Computed values

crystal & space group & method & calculated non-polar reference's band gap [eV] \\
\hline
monoclinic ordered Mg0.75Zn0.25O & Cm & r2SCAN meta-GGA & 4.21 \\